Relaxed structures from a DFT study of these cases:
- an N vacancy with added F near the interface of Si2N2O on Si(001)
- an N vacancy near the interface of Si2N2O on Si(001)

They can include metastable forms and reference structures, such as a clean host or a free molecule. Learned potentials proposed many of the starting structures, and made any amorphous part.

A periodic cell (FH8N49O25Si161, charge +2), relaxed in r2SCAN:
244
Lattice="11.5491 0 0 0 11.5491 0 -0.0578 0.2343 28.0609" pbc="T T T"
O 7.36 7.473 0.106
N 11.322 0.231 0.178
N 3.499 3.337 0.369
Si 9.487 3.91 0.72
Si 6.537 11.48 0.68
Si 1.378 0.334 0.902
Si 5.103 3.704 0.921
Si 5.896 7.633 0.868
Si 1.363 7.776 0.91
Si 9.697 0.097 0.994
Si 10.476 7.809 0.988
Si 2.074 4.026 1.153
Si 1.897 9.812 2.042
Si 5.814 1.812 2.102
Si 9.62 5.872 2.073
Si 5.963 9.643 2.102
Si 5.585 5.712 2.183
Si 9.522 2.064 2.252
Si 9.755 9.672 2.252
Si 1.668 2.088 2.418
Si 1.921 5.988 2.366
Si 7.643 5.816 3.439
Si 3.898 9.76 3.375
Si 3.807 1.919 3.481
Si 7.62 1.99 3.589
Si 11.47 5.777 3.591
Si 7.786 9.617 3.569
Si 0.091 9.749 3.614
Si 11.354 2.045 3.743
Si 3.827 5.931 3.686
Si 3.829 0.047 4.88
Si 3.832 3.883 4.863
Si 7.669 3.94 4.889
Si 7.68 7.703 4.906
Si 11.531 7.766 4.909
Si 3.865 7.9 4.907
Si 7.697 11.581 4.905
Si 11.508 0.076 5.008
Si 11.472 3.952 5.045
Si 5.758 0.062 6.25
Si 5.743 3.941 6.241
Si 1.924 0.073 6.286
Si 1.926 3.897 6.261
Si 9.536 3.939 6.33
Si 1.922 7.786 6.259
Si 5.766 7.805 6.287
Si 9.602 7.75 6.286
Si 9.574 11.595 6.329
Si 1.92 1.998 7.639
Si 5.763 2.013 7.599
Si 1.937 5.831 7.599
Si 5.733 5.848 7.624
Si 1.896 9.698 7.642
Si 9.576 1.996 7.655
Si 9.583 5.845 7.679
Si 5.761 9.723 7.652
Si 9.573 9.673 7.674
Si 3.847 2.024 8.976
Si 7.657 2.006 9.008
Si 11.526 2.001 8.979
Si 0.008 5.804 8.966
Si 3.821 5.822 8.997
Si 7.646 5.847 9.015
Si 3.827 9.713 9.003
Si 7.655 9.714 9.042
Si 11.528 9.688 9.005
Si 3.837 0.126 10.342
Si 11.524 0.091 10.341
Si 0.002 7.722 10.31
Si 3.828 7.756 10.318
Si 7.654 0.107 10.392
Si -0.01 3.902 10.376
Si 3.818 3.908 10.393
Si 7.66 3.917 10.39
Si 7.642 7.768 10.363
Si 9.62 7.736 11.638
Si 9.609 0.097 11.705
Si 1.91 0.168 11.689
Si 9.61 3.91 11.74
Si 5.712 7.724 11.708
Si 1.919 7.754 11.675
Si 5.72 0.115 11.755
Si 1.893 3.902 11.783
Si 5.733 3.884 11.765
Si 1.909 9.747 12.919
Si 5.688 9.674 12.992
Si 9.627 9.661 12.956
Si 9.618 1.986 13.124
Si 5.757 5.805 13.104
Si 1.932 5.868 13.094
Si 9.568 5.867 13.059
Si 1.886 1.998 13.221
Si 5.739 2.009 13.213
Si 7.663 9.54 14.206
Si 3.741 9.689 14.335
Si 0.033 9.851 14.27
Si 11.516 5.975 14.384
Si 7.727 1.94 14.516
Si 3.851 5.749 14.496
Si 7.673 5.763 14.472
Si 3.805 2.004 14.641
Si 11.481 2.073 14.598
Si 7.657 11.369 15.586
Si 7.572 7.74 15.721
Si 3.801 7.776 15.7
Si 11.445 8.029 15.659
Si 11.515 4.151 15.826
Si 7.807 3.876 15.903
Si 3.883 11.474 15.862
Si 11.365 11.568 15.886
Si 3.814 3.949 16.086
Si 1.792 7.376 16.812
Si 9.503 8.21 16.926
Si 5.871 10.686 16.927
Si 1.844 0.145 17.038
Si 5.648 8.161 17.092
Si 5.898 3.654 17.242
Si 9.336 11.129 17.191
Si 9.716 4.399 17.318
Si 1.774 4.456 17.301
O 9.291 1.009 18.023
N 1.651 6.118 17.993
N 9.085 9.589 18.053
F 2.007 9.539 18.183
N 6.088 2.186 18.279
H 10.076 3.339 18.282
O 5.306 7.256 18.446
O 1.412 3.436 18.523
Si 9.754 6.556 18.459
N 1.923 0.722 18.612
N 6.309 4.687 18.629
Si 6.169 0.497 18.755
N 8.257 7.149 19.095
Si 5.505 5.965 19.442
Si 8.863 1.466 19.513
Si 1.707 2.225 19.532
Si 6.654 3.263 19.519
Si 8.295 8.844 19.491
N 11.026 7.013 19.62
N 4.857 11.205 19.617
Si 3.336 0.361 19.724
Si 1.111 6.507 19.671
Si 1.651 9.455 19.788
N 7.511 0.478 19.89
H 7.903 6.669 19.919
O 6.813 9.387 19.923
O 0.062 9.601 19.921
N 3.372 2.058 19.996
N 8.252 3.023 19.983
N 4.11 5.128 20.011
N 2.127 7.896 20.301
O 10.149 1.182 20.456
N 2.478 10.676 20.606
Si 4.134 3.413 20.701
Si 10.836 8.367 20.706
N 1.346 5.299 20.795
O 6.28 6.469 20.837
Si 5.528 10.005 20.775
O 5.723 3.116 20.856
N 9.233 8.784 20.941
N 0.81 2.486 21.011
Si 3.006 5.466 21.262
N 4.736 8.582 21.433
Si 7.505 0.336 21.611
Si 10.832 2.073 21.639
Si 8.428 3.272 21.71
O 10.041 3.506 21.808
Si 1.347 3.905 21.844
Si 3.097 8.119 21.821
N 3.065 3.879 21.9
N 6.035 11.137 21.998
H 7.679 4.442 22.14
Si 5.92 7.44 22.125
O -0.011 8.207 22.161
Si 2.42 10.802 22.301
N 8.732 10.979 22.338
N 8.045 1.769 22.501
N 3.052 6.581 22.527
Si 8.696 9.296 22.494
O 3.625 0.205 22.677
N 7.172 8.485 22.741
O 1.069 11.44 22.849
N 2.592 9.269 22.967
Si 5.135 0.338 23.227
N 10.747 1.425 23.248
Si 9.137 0.711 23.436
N 5.168 2.049 23.384
H 6.051 2.534 23.481
N 0.813 4.272 23.464
N 5.382 6.384 23.47
H 6.797 8.816 23.633
Si 11.108 8.074 23.74
Si 0.814 1.091 23.921
O 7.943 6.065 23.858
N 10.535 6.5 23.925
N 9.746 9.127 23.913
N 2.199 2.131 23.971
Si 3.778 5.973 24.015
Si 3.877 2.608 24.324
Si 11.317 5.112 24.446
N 3.497 4.317 24.456
Si 6.529 5.957 24.62
Si 2.205 9.36 24.641
Si 1.893 3.682 24.701
Si 9.207 5.945 24.817
N 0.892 8.218 24.83
N 5.383 11.357 24.816
H 1.808 10.707 24.926
N 8.508 11.554 24.912
N 9.872 4.356 25.016
H 5.216 10.405 25.115
O 6.553 4.451 25.215
Si 9.208 10.028 25.29
N 3.21 6.791 25.417
O 0.577 0.706 25.475
O 3.469 9.299 25.722
O 6.433 7.098 25.783
N 0.668 5.544 25.89
Si 1.514 6.992 25.886
N 4.124 2.074 25.984
Si 5.408 0.964 26.086
N 6.854 1.944 26.145
O 8.074 9.179 26.099
O 8.919 6.681 26.236
N 9.788 1.734 26.315
O 10.416 10.487 26.284
Si 8.251 0.975 26.379
N 1.627 3.243 26.354
Si 9.755 3.431 26.446
Si 10.974 0.476 26.557
Si 6.868 3.613 26.6
Si 7.7 7.696 26.61
Si 3.556 7.956 26.657
Si 2.938 2.434 27.164
Si 0.789 4.425 27.277
N 8.362 3.877 27.363
N 1.99 7.695 27.391
O 5.444 11.637 27.464
O 5.77 4.235 27.569
H 10.018 8.188 27.636
N 10.779 3.98 27.697
O 4.723 8.039 27.732
O 2.405 1.011 27.798
N 8.139 0.284 28.01

A periodic cell (FH8N49O25Si161), relaxed in r2SCAN:
244
Lattice="11.5491 0 0 0 11.5491 0 -0.0578 0.2343 28.0609" pbc="T T T"
O 7.379 7.47 0.104
N 11.325 0.226 0.177
N 3.508 3.338 0.363
Si 9.5 3.899 0.715
Si 6.547 11.479 0.687
Si 1.381 0.34 0.898
Si 5.111 3.7 0.916
Si 5.912 7.626 0.861
Si 1.381 7.783 0.896
Si 9.704 0.093 0.995
Si 10.49 7.807 0.984
Si 2.08 4.027 1.142
Si 1.903 9.816 2.037
Si 5.82 1.811 2.107
Si 9.632 5.867 2.067
Si 5.972 9.637 2.1
Si 5.596 5.708 2.18
Si 9.526 2.06 2.255
Si 9.763 9.667 2.252
Si 1.673 2.093 2.415
Si 1.929 5.99 2.353
Si 7.654 5.812 3.438
Si 3.902 9.759 3.37
Si 3.809 1.918 3.482
Si 7.626 1.989 3.595
Si 11.48 5.777 3.586
Si 7.793 9.615 3.57
Si 0.098 9.751 3.612
Si 11.36 2.045 3.743
Si 3.831 5.929 3.678
Si 3.829 0.045 4.879
Si 3.832 3.884 4.862
Si 7.673 3.94 4.894
Si 7.684 7.699 4.906
Si 11.536 7.766 4.904
Si 3.864 7.897 4.899
Si 7.698 11.578 4.91
Si 11.51 0.076 5.009
Si 11.475 3.953 5.044
Si 5.741 3.941 6.243
Si 1.925 0.072 6.289
Si 5.755 0.059 6.251
Si 1.926 3.899 6.264
Si 9.541 3.94 6.335
Si 9.608 7.749 6.283
Si 1.924 7.786 6.259
Si 5.761 7.803 6.281
Si 9.577 11.594 6.333
Si 1.917 2 7.642
Si 5.756 2.01 7.599
Si 1.934 5.834 7.603
Si 5.723 5.851 7.622
Si 1.894 9.695 7.645
Si 9.575 1.996 7.661
Si 9.586 5.85 7.68
Si 5.752 9.716 7.651
Si 9.574 9.668 7.675
Si 3.841 2.024 8.982
Si 7.649 2.003 9.007
Si 11.524 2.002 8.988
Si 0.008 5.809 8.976
Si 3.815 5.824 9.005
Si 7.64 5.856 9
Si 3.821 9.711 9.011
Si 7.648 9.704 9.034
Si 11.527 9.686 9.012
Si 3.825 0.125 10.35
Si 11.522 0.09 10.349
Si 0.001 7.725 10.329
Si 3.816 7.756 10.332
Si 7.641 0.093 10.38
Si -0.012 3.906 10.385
Si 3.806 3.909 10.4
Si 7.649 3.931 10.367
Si 7.631 7.764 10.366
Si 9.606 7.737 11.643
Si 1.902 0.168 11.709
Si 9.585 3.917 11.718
Si 5.703 7.731 11.721
Si 1.915 7.755 11.705
Si 9.59 11.64 11.691
Si 5.715 0.116 11.75
Si 1.886 3.89 11.806
Si 5.736 3.897 11.751
Si 1.905 9.748 12.95
Si 5.655 9.684 13.006
Si 9.62 9.664 12.956
Si 9.593 1.993 13.081
Si 5.733 5.807 13.11
Si 1.927 5.858 13.12
Si 9.561 5.862 13.056
Si 5.727 2.023 13.182
Si 1.871 1.99 13.254
Si 7.647 9.574 14.201
Si 0.014 9.848 14.286
Si 11.497 5.946 14.398
Si 3.729 9.713 14.391
Si 7.714 1.959 14.491
Si 3.842 5.737 14.54
Si 7.659 5.782 14.464
Si 3.833 1.973 14.636
Si 11.412 2.019 14.58
Si 11.449 8.009 15.649
Si 7.648 11.4 15.594
Si 3.766 7.779 15.728
Si 7.55 7.769 15.704
Si 11.486 4.081 15.801
Si 7.79 3.897 15.897
Si 3.81 11.508 15.921
Si 11.414 11.558 15.896
Si 3.77 3.889 16.097
Si 1.76 7.324 16.84
Si 1.827 0.834 16.901
Si 9.491 8.244 16.888
Si 5.838 10.713 16.909
Si 5.632 8.2 17.079
Si 5.875 3.65 17.235
Si 9.364 11.157 17.162
Si 1.716 4.357 17.3
Si 9.713 4.435 17.307
O 9.312 1.027 18.033
N 1.559 6.026 17.955
N 9.094 9.614 18.037
F 1.835 9.589 18.247
N 6.101 2.188 18.284
H 10.014 3.386 18.301
Si 9.788 6.625 18.438
O 5.339 7.289 18.433
O 1.304 3.381 18.565
N 6.286 4.697 18.616
Si 6.189 0.501 18.75
N 1.641 0.585 18.78
N 8.28 7.17 19.091
Si 5.456 5.98 19.409
Si 1.325 10.528 19.44
Si 8.861 1.491 19.513
Si 6.622 3.284 19.525
N 11.093 7.215 19.527
Si 8.314 8.863 19.478
Si 1.62 2.207 19.605
Si 1.109 6.519 19.641
N 4.896 11.246 19.673
Si 3.418 0.429 19.843
N 7.531 0.479 19.895
N 3.33 2.117 19.904
N 4.037 5.166 19.924
H 7.905 6.674 19.896
O 6.83 9.395 19.927
N 8.218 3.034 20.01
O -0.012 9.894 20.002
N 2.365 7.472 20.326
O 10.144 1.224 20.474
Si 4.071 3.535 20.634
N 2.484 10.767 20.642
Si 10.905 8.509 20.66
O 5.652 3.154 20.834
N 1.166 5.253 20.758
O 6.245 6.455 20.817
Si 5.55 9.987 20.796
N 9.27 8.819 20.92
N 0.811 2.458 21.107
Si 2.854 5.687 21.113
N 4.748 8.595 21.463
Si 7.521 0.33 21.61
Si 10.814 2.097 21.683
Si 8.402 3.272 21.728
Si 1.344 3.952 21.832
N 3.027 3.991 21.83
Si 3.08 8.074 21.765
O 10.011 3.52 21.851
N 6.066 11.118 22.02
Si 5.914 7.43 22.109
O 0.028 8.275 22.125
H 7.63 4.421 22.177
Si 2.421 10.777 22.321
N 8.748 10.976 22.347
N 8.043 1.76 22.517
Si 8.717 9.287 22.473
N 3.033 6.564 22.581
N 7.2 8.461 22.717
O 3.644 11.702 22.732
N 2.586 9.237 22.933
O 1.065 11.409 22.878
Si 5.163 0.301 23.248
N 10.743 1.421 23.278
Si 9.137 0.703 23.445
N 5.192 2.01 23.397
H 6.062 2.523 23.415
N 0.823 4.266 23.488
N 5.395 6.377 23.471
H 6.817 8.805 23.6
Si 11.145 8.078 23.699
Si 0.821 1.077 23.923
O 7.959 6.066 23.858
N 10.562 6.502 23.9
N 9.768 9.117 23.903
N 2.22 2.099 23.966
Si 3.781 5.939 23.988
Si 3.9 2.583 24.312
N 3.528 4.277 24.441
Si 11.34 5.12 24.459
Si 6.54 5.952 24.61
Si 2.247 9.325 24.603
Si 1.922 3.652 24.665
Si 9.232 5.957 24.801
N 0.919 8.205 24.813
N 5.415 11.331 24.843
H 1.875 10.675 24.928
N 8.516 11.541 24.921
N 9.886 4.366 25.019
H 5.21 10.387 25.147
O 6.574 4.446 25.214
Si 9.225 10.014 25.278
N 3.224 6.723 25.446
O 0.596 0.695 25.485
O 3.529 9.239 25.671
O 6.451 7.08 25.791
N 0.629 5.58 25.931
Si 1.529 6.989 25.884
N 4.133 2.057 25.985
Si 5.42 0.954 26.092
O 8.089 9.172 26.097
N 6.865 1.936 26.155
O 8.946 6.689 26.227
N 9.796 1.729 26.314
N 1.643 3.262 26.335
O 10.425 10.48 26.283
Si 8.261 0.965 26.378
Si 9.767 3.43 26.44
Si 10.982 0.469 26.553
Si 6.882 3.609 26.594
Si 7.719 7.688 26.603
Si 3.584 7.919 26.638
Si 2.946 2.441 27.149
Si 0.794 4.43 27.265
N 8.375 3.874 27.362
N 2.01 7.718 27.382
O 5.447 11.64 27.481
O 5.785 4.227 27.568
H 10.026 8.192 27.636
N 10.794 3.954 27.701
O 4.739 8.026 27.73
O 2.401 1.026 27.794
N 8.147 0.278 28.015

A periodic cell (FH8N49O25Si161, charge +1, net moment 1 μB), relaxed in r2SCAN:
244
Lattice="11.5491 0 0 0 11.5491 0 -0.0578 0.2343 28.0609" pbc="T T T"
O 7.35 7.494 0.107
N 11.315 0.236 0.181
N 3.491 3.345 0.374
Si 9.481 3.915 0.723
Si 6.527 11.489 0.667
Si 1.373 0.344 0.892
Si 5.092 3.707 0.928
Si 5.888 7.638 0.867
Si 1.373 7.777 0.909
Si 9.69 0.1 0.989
Si 10.481 7.808 0.989
Si 2.065 4.032 1.153
Si 1.898 9.814 2.044
Si 5.806 1.811 2.112
Si 9.623 5.872 2.085
Si 5.955 9.648 2.103
Si 5.589 5.714 2.193
Si 9.519 2.065 2.258
Si 9.755 9.669 2.252
Si 1.671 2.09 2.423
Si 1.925 5.989 2.374
Si 7.646 5.808 3.448
Si 3.896 9.755 3.379
Si 3.806 1.907 3.49
Si 7.619 1.978 3.593
Si 11.475 5.772 3.599
Si 7.783 9.61 3.564
Si 0.093 9.741 3.613
Si 11.357 2.032 3.746
Si 3.83 5.922 3.695
Si 3.836 3.873 4.877
Si 7.671 3.929 4.9
Si 7.684 7.695 4.913
Si 11.535 7.757 4.92
Si 3.867 7.891 4.918
Si 3.835 11.584 4.892
Si 7.7 11.567 4.912
Si 11.518 0.062 5.013
Si 11.48 3.941 5.052
Si 1.931 0.054 6.296
Si 1.931 3.878 6.275
Si 5.749 3.921 6.255
Si 9.544 3.916 6.335
Si 9.605 7.734 6.295
Si 1.927 7.771 6.271
Si 5.771 7.791 6.296
Si 5.764 11.594 6.259
Si 9.584 11.57 6.327
Si 5.775 1.99 7.613
Si 1.941 5.814 7.614
Si 5.74 5.831 7.635
Si 1.931 1.975 7.651
Si 9.595 1.966 7.652
Si 9.589 5.823 7.687
Si 1.906 9.68 7.657
Si 5.77 9.706 7.666
Si 9.584 9.655 7.683
Si -0.013 1.97 8.986
Si 3.859 1.996 8.99
Si 7.683 1.967 9.003
Si 0.011 5.777 8.979
Si 3.83 5.796 9.01
Si 7.652 5.812 9.026
Si -0.014 9.665 9.017
Si 3.838 9.692 9.018
Si 7.668 9.692 9.052
Si 0.008 7.698 10.32
Si 3.838 7.733 10.33
Si 3.847 0.098 10.363
Si -0.001 3.867 10.381
Si 3.831 3.878 10.404
Si 7.687 3.865 10.385
Si 7.66 7.742 10.365
Si -0.011 11.615 10.356
Si 7.675 11.63 10.407
Si 1.919 0.133 11.712
Si 1.925 7.725 11.684
Si 5.734 7.684 11.712
Si 9.628 7.714 11.653
Si 9.629 11.624 11.729
Si 5.767 3.798 11.753
Si 1.899 3.859 11.789
Si 9.624 3.89 11.751
Si 5.741 11.63 11.769
Si 1.914 9.71 12.939
Si 5.833 5.725 13.047
Si 5.703 9.64 12.998
Si 9.654 9.636 12.977
Si 9.621 1.975 13.141
Si 1.946 5.822 13.085
Si 9.629 5.848 13.077
Si 1.883 1.965 13.243
Si 5.699 1.947 13.259
Si 7.684 9.53 14.219
Si 3.762 9.614 14.344
Si 0.043 9.82 14.316
Si 3.928 5.602 14.378
Si 0.009 6.016 14.423
Si 7.717 1.918 14.527
Si 7.721 5.749 14.47
Si 11.478 2.075 14.623
Si 3.754 1.858 14.728
Si 3.948 7.588 15.515
Si 7.576 11.357 15.608
Si 7.674 7.732 15.731
Si -0.01 4.174 15.836
Si 0.121 8.023 15.756
Si 7.825 3.866 15.911
Si 11.341 11.584 15.869
Si 3.66 11.308 15.988
Si 3.805 3.892 16.057
Si 9.634 8.239 16.909
Si 5.771 10.644 16.918
Si 2.133 7.513 16.959
Si 5.694 8.115 17.017
Si 9.316 11.147 17.149
Si 5.886 3.635 17.224
Si 9.739 4.424 17.331
Si 1.799 4.535 17.318
Si 1.571 11.283 17.361
F 2.943 8.575 17.885
O 9.279 1.015 18.016
N 1.75 6.161 18.012
N 9.144 9.611 18.036
N 6.059 2.172 18.271
H 10.093 3.36 18.294
O 1.065 9.971 18.264
O 5.356 7.231 18.389
Si 9.788 6.606 18.471
N 1.946 0.846 18.592
O 1.448 3.537 18.558
N 6.294 4.671 18.609
Si 6.111 0.479 18.747
N 8.291 7.19 19.112
Si 5.506 5.965 19.411
Si 8.838 1.469 19.5
Si 1.729 2.282 19.512
Si 6.626 3.252 19.507
Si 8.338 8.888 19.475
N 11.069 7.111 19.589
N 4.791 11.205 19.633
Si 3.251 0.37 19.737
Si 1.148 6.579 19.65
Si 1.281 9.542 19.842
N 7.476 0.489 19.883
H 7.923 6.709 19.927
O 6.84 9.411 19.93
N 8.23 3.027 19.967
N 4.113 5.143 20.009
N 3.364 2.068 20.066
N 2.065 7.989 20.295
O 10.124 1.202 20.46
N 2.309 10.722 20.609
Si 4.121 3.431 20.719
Si 10.968 8.492 20.7
Si 5.517 10.018 20.749
N 1.336 5.359 20.788
O 6.274 6.482 20.809
O 5.717 3.136 20.862
N 9.329 8.905 20.898
N 0.79 2.546 21
Si 3 5.508 21.243
N 4.728 8.604 21.412
Si 7.477 0.356 21.604
Si 10.821 2.118 21.621
Si 8.399 3.294 21.686
O 10.008 3.538 21.803
Si 1.329 3.967 21.82
Si 3.06 8.174 21.763
N 3.047 3.931 21.908
N 6.017 11.144 21.995
H 7.652 4.466 22.116
Si 5.915 7.464 22.083
O -0.019 8.206 22.212
Si 2.371 10.823 22.292
N 8.708 11.013 22.346
N 8.013 1.798 22.497
N 3.051 6.633 22.5
Si 8.723 9.327 22.451
O 3.591 0.22 22.656
N 7.209 8.475 22.687
O 1.034 11.438 22.909
N 2.591 9.296 22.969
Si 5.1 0.346 23.202
N 10.728 1.469 23.243
Si 9.116 0.75 23.422
N 5.147 2.059 23.377
H 6.035 2.542 23.423
N 0.801 4.317 23.467
N 5.378 6.413 23.454
H 6.868 8.771 23.605
Si 11.096 8.103 23.765
Si 0.789 1.127 23.921
O 7.934 6.077 23.873
N 9.734 9.161 23.912
N 2.185 2.157 23.973
Si 3.765 6.012 23.977
N 10.519 6.532 23.97
Si 3.865 2.638 24.306
N 3.493 4.349 24.451
Si 11.307 5.14 24.46
Si 6.51 5.982 24.612
Si 2.211 9.385 24.635
Si 1.889 3.713 24.681
Si 9.192 5.961 24.837
N 5.357 11.379 24.802
N 0.884 8.253 24.855
N 8.496 11.587 24.912
N 9.864 4.374 25.032
H 1.819 10.726 24.959
H 5.207 10.424 25.101
O 6.534 4.482 25.231
Si 9.189 10.056 25.277
N 3.198 6.808 25.406
O 0.561 0.746 25.483
O 3.477 9.311 25.728
O 6.414 7.127 25.777
N 0.645 5.579 25.915
Si 1.506 7.017 25.885
N 4.116 2.102 25.976
Si 5.394 0.985 26.067
O 8.064 9.203 26.104
N 6.843 1.965 26.152
N 9.775 1.752 26.339
N 1.625 3.279 26.347
O 8.893 6.693 26.258
O 10.393 10.51 26.289
Si 8.239 0.995 26.374
Si 9.748 3.447 26.453
Si 10.96 0.493 26.554
Si 6.859 3.634 26.601
Si 7.681 7.72 26.605
Si 3.558 7.963 26.645
Si 2.929 2.457 27.148
Si 0.781 4.448 27.275
N 8.354 3.892 27.374
N 1.998 7.702 27.398
O 5.435 11.659 27.454
O 5.769 4.245 27.587
H 10.023 8.181 27.637
N 10.776 3.986 27.71
O 4.713 8.033 27.739
O 2.394 1.036 27.793
N 8.128 0.294 28.014

A periodic cell (FH8N49O25Si161, charge -1, net moment 1 μB), relaxed in r2SCAN:
244
Lattice="11.5491 0 0 0 11.5491 0 -0.0578 0.2343 28.0609" pbc="T T T"
O 7.362 7.481 0.107
N 11.324 0.23 0.174
N 3.504 3.334 0.37
Si 9.492 3.908 0.731
Si 6.538 11.483 0.681
Si 1.38 0.333 0.899
Si 5.105 3.701 0.928
Si 5.897 7.631 0.871
Si 1.364 7.773 0.914
Si 9.699 0.095 0.991
Si 10.478 7.805 0.992
Si 2.078 4.023 1.154
Si 1.898 9.81 2.038
Si 5.817 1.81 2.108
Si 9.623 5.868 2.082
Si 5.963 9.643 2.101
Si 5.589 5.71 2.188
Si 9.524 2.058 2.256
Si 9.756 9.67 2.252
Si 1.671 2.084 2.417
Si 1.924 5.983 2.367
Si 7.646 5.811 3.448
Si 3.896 9.755 3.373
Si 3.807 1.915 3.484
Si 7.624 1.984 3.596
Si 11.475 5.772 3.596
Si 7.786 9.614 3.57
Si 0.094 9.745 3.612
Si 11.359 2.038 3.745
Si 3.827 5.926 3.689
Si 3.825 0.04 4.879
Si 3.832 3.879 4.867
Si 7.671 3.934 4.898
Si 7.681 7.7 4.911
Si 11.536 7.763 4.909
Si 3.863 7.895 4.907
Si 7.697 11.574 4.911
Si 11.513 0.068 5.008
Si 11.476 3.945 5.048
Si 5.74 3.933 6.247
Si 5.75 11.599 6.248
Si 1.925 0.064 6.292
Si 1.927 3.891 6.271
Si 9.543 3.932 6.337
Si 9.609 7.745 6.285
Si 1.923 7.781 6.266
Si 5.761 7.799 6.288
Si 9.582 11.585 6.328
Si 1.92 1.989 7.647
Si 5.754 1.997 7.595
Si 1.938 5.826 7.609
Si 5.727 5.843 7.626
Si 9.586 1.983 7.654
Si 9.591 5.843 7.68
Si 1.896 9.69 7.652
Si 5.753 9.713 7.653
Si 9.579 9.665 7.675
Si 3.844 2.014 8.988
Si 7.655 1.983 8.983
Si 11.529 1.994 8.994
Si 0.011 5.801 8.981
Si 3.82 5.815 9.011
Si 7.647 5.845 9
Si 3.824 9.701 9.018
Si 7.654 9.702 9.029
Si 11.529 9.679 9.019
Si 7.658 3.897 10.341
Si 0.006 7.716 10.332
Si 3.821 7.746 10.34
Si 3.831 0.114 10.359
Si 7.656 0.09 10.376
Si -0.005 3.896 10.391
Si 3.811 3.899 10.406
Si 7.642 7.763 10.354
Si -0.019 11.631 10.359
Si 9.607 7.714 11.637
Si 5.734 0.108 11.748
Si 1.911 0.158 11.723
Si 5.76 3.885 11.728
Si 9.577 3.89 11.701
Si 1.918 7.737 11.712
Si 5.722 7.716 11.71
Si 9.598 11.625 11.701
Si 1.892 3.904 11.816
Si 9.562 5.824 13.028
Si 9.639 9.64 12.956
Si 1.914 9.735 12.959
Si 5.684 9.671 12.993
Si 9.613 1.982 13.092
Si 5.746 5.785 13.084
Si 5.741 2.022 13.175
Si 1.922 5.861 13.155
Si 1.881 1.993 13.257
Si 7.668 9.536 14.203
Si 0.022 9.804 14.301
Si 7.667 5.768 14.442
Si 11.466 5.955 14.395
Si 3.764 9.697 14.372
Si 7.724 1.946 14.489
Si 3.874 5.797 14.523
Si 3.847 2.011 14.636
Si 11.433 2.028 14.606
Si 7.671 11.378 15.575
Si 7.588 7.737 15.724
Si 3.807 7.798 15.736
Si 11.497 7.96 15.666
Si 11.51 4.108 15.81
Si 7.794 3.889 15.887
Si 3.874 11.519 15.862
Si 11.405 11.536 15.89
Si 3.786 3.962 16.067
Si 1.818 6.957 16.585
Si 1.864 0.52 16.941
Si 9.543 8.223 16.896
Si 5.87 10.694 16.895
Si 5.657 8.185 17.069
Si 5.869 3.657 17.211
Si 9.37 11.126 17.159
Si 9.715 4.402 17.29
Si 1.754 4.499 17.269
O 9.293 1.004 18.016
N 9.092 9.596 18.047
N 1.647 6.066 18.103
F 2.102 9.544 18.222
N 6.078 2.192 18.275
H 10.027 3.352 18.282
Si 9.763 6.573 18.443
O 5.328 7.279 18.449
O 1.432 3.451 18.531
N 6.289 4.691 18.617
Si 6.159 0.497 18.724
N 1.898 0.716 18.661
N 8.264 7.156 19.099
Si 5.499 5.979 19.424
Si 8.854 1.47 19.491
Si 1.722 2.235 19.514
Si 6.638 3.272 19.502
Si 8.3 8.854 19.466
N 11.018 7.019 19.643
N 4.849 11.213 19.602
Si 3.308 0.356 19.701
Si 1.108 6.51 19.682
Si 1.689 9.454 19.755
N 7.502 0.484 19.883
H 7.921 6.677 19.926
O 6.82 9.39 19.945
O 0.096 9.615 19.931
N 3.378 2.053 20.033
N 8.237 3.025 19.978
N 4.11 5.144 20.03
N 2.12 7.899 20.346
O 10.127 1.195 20.463
N 2.519 10.653 20.637
Si 4.13 3.423 20.698
Si 10.851 8.388 20.689
Si 5.511 10.016 20.746
N 1.329 5.321 20.85
O 6.275 6.472 20.837
O 5.725 3.136 20.86
N 9.245 8.812 20.928
N 0.813 2.495 21.024
Si 2.997 5.479 21.268
N 4.733 8.595 21.446
Si 7.491 0.343 21.593
Si 10.832 2.089 21.624
Si 8.415 3.274 21.691
O 10.026 3.512 21.818
Si 1.35 3.914 21.841
Si 3.084 8.127 21.822
N 3.069 3.891 21.916
N 6.023 11.141 21.991
H 7.671 4.441 22.141
Si 5.917 7.453 22.107
O -0.021 8.224 22.17
Si 2.426 10.794 22.309
N 8.712 10.986 22.344
N 8.029 1.776 22.501
N 3.057 6.59 22.545
Si 8.696 9.301 22.471
N 7.183 8.474 22.743
O 3.612 11.736 22.772
O 1.071 11.43 22.864
N 2.593 9.265 22.995
Si 5.143 0.328 23.232
N 10.741 1.43 23.24
Si 9.127 0.722 23.419
N 5.176 2.04 23.398
H 6.052 2.543 23.421
N 0.814 4.269 23.484
N 5.386 6.39 23.475
H 6.813 8.8 23.638
Si 11.107 8.082 23.735
Si 0.807 1.096 23.906
O 7.95 6.067 23.867
N 10.54 6.505 23.938
N 9.741 9.132 23.912
N 2.201 2.129 23.981
Si 3.78 5.977 24.009
Si 3.878 2.609 24.312
N 3.505 4.318 24.472
Si 11.323 5.115 24.456
Si 6.532 5.967 24.617
Si 1.899 3.678 24.698
Si 2.199 9.363 24.651
Si 9.213 5.952 24.823
N 0.883 8.22 24.844
N 5.423 11.356 24.827
N 8.515 11.568 24.913
N 9.874 4.363 25.031
H 1.781 10.696 24.966
H 5.24 10.407 25.127
O 6.56 4.466 25.229
Si 9.208 10.037 25.279
N 3.209 6.788 25.426
O 0.568 0.723 25.469
O 3.467 9.303 25.739
O 6.439 7.107 25.785
N 0.656 5.556 25.913
Si 1.511 6.996 25.889
N 4.125 2.071 25.982
Si 5.415 0.971 26.082
O 8.079 9.191 26.107
N 6.858 1.954 26.155
O 8.923 6.691 26.243
N 9.787 1.742 26.33
O 10.414 10.493 26.283
Si 8.253 0.98 26.376
N 1.63 3.25 26.358
Si 9.758 3.438 26.456
Si 10.973 0.481 26.551
Si 6.874 3.622 26.605
Si 7.705 7.707 26.609
Si 3.555 7.954 26.659
Si 2.942 2.435 27.159
Si 0.792 4.428 27.281
N 8.365 3.885 27.374
N 1.991 7.695 27.398
O 5.443 11.65 27.468
O 5.775 4.238 27.578
H 10.023 8.186 27.64
N 10.784 3.977 27.709
O 4.723 8.03 27.736
O 2.405 1.013 27.795
N 8.139 0.283 28.009
